DFT results

| formula | symmetry | case | theory | result |
|---|---|---|---|---|
| AuAgW10 | C2/m, no. 12 | on the lattice of Ta10AgAu | HSE | DOS within ~0.4 eV of E_F 0.506 states/eV per atom |
| Pt2Rb3CsH4 | Amm2, no. 38 | - | PET-MAD-S 1.6 (machine-learned potential) | heat of formation -0.35 eV per atom |